1. amorphous InGaZnO4, Zn atom (bonded to 5 O; 2.44 Å from the defect) at interstitial H (charge +1; as a hydroxyl; nearest metals Zn at 2.4 Å, Zn at 2.5 Å, Zn at 2.5 Å, In at 2.7 Å and Ga at 2.9 Å): r2SCAN meta-GGA (remark: not checked against measurements; a learned potential made the glass; without the cell's charged background, about 0.2 eV higher per unit of positive charge; with the core hole its sign may differ) initial-state Zn 1s binding-energy shift (relative to its element's mean in the defect-free film) 0.14 eV, initial-state Zn 1s binding-energy shift (relative to the same atom without the defect) 0.17 eV